crystal & space group & method & remark & formation energy referenced to the R3 phases of SrBiO$_{3}$ and SrSbO$_{3}$ [meV atom⁻¹] \\
\hline
BiSr$_{2}$SbO$_{6}$ & #146 & LDA & doubtful: it includes the strain energy of another functional's geometry & -131.9 \\